Calculated properties

an O vacancy with added NH near the interface of amorphous HfO2 on amorphous In2O3, 0.6 Å into the amorphous In2O3 from interface 1; HISS (remark: one site in one model; the glass itself may hold the carrier; includes a wider rearrangement of the stack; the same calculation in HSE06 missed its lab check); defect level (+2/0) above E_V of a-In2O3: 2.28 eV